Calculated properties

AgH2OCl in Pmma, No. 51 (biaxial ε∥ = +2%, (001) plane) was studied in MGGAC, where its median energy of the optical transitions equals 9.792 eV.

Sr4GeSeBr2 in P2/m, No. 10 was studied in r²SCAN, where its median energy of the optical transitions equals 2.958 eV.